Formula	Method	Differential adsorption energy of atomic oxygen at the coverage reached [eV]	Average adsorption energy per O atom [eV]
O/Zr(0001) (1 L O2 at 400 K)	BEEF-vdW (VASP)	-5.77	-5.75
O/Pt(111) (ε = +2%, 1000 L O2 dosed at 250 K)	PET-MAD (a learned potential)	-0.279	-1.55
O/Mo(110) (300 L O2 at 600 K)	the mean of r2SCAN and BEEF-vdW	-3.22	-3.78